First-principles data

Crystal  Symmetry  Method  Result
MnRuPt6  C2/m  r2SCAN  Bader volume averaged over Mn sites 9.6 Å3; Bader volume averaged over Ru sites 13.2 Å3; Bader volume averaged over Pt sites 16.2 Å3
Fe1 Hf6 In2  P-62m, #189  r2SCAN  Bader volume averaged over Hf sites 18.5 Å3; Bader volume averaged over Fe sites 21.1 Å3; Bader volume averaged over In sites 27.7 Å3